First-principles data

Ag1 Ge1 In1 S2 Te2 (C2) by RPA@r2SCAN (remark: doubtful: it includes the strain energy of another functional's geometry) -> energy of mixing from AgInGeS4 and AgInGeTe4 in the I-4 structure 20.89 meV/atom